Compound	Symmetry	Theory	E_form [eV/atom]
MgBi2O6	P-421m, no. 113	r2SCAN meta-GGA	-1.32
TiSi3VC5	P3m1, no. 156	RPA@r2SCAN	-0.12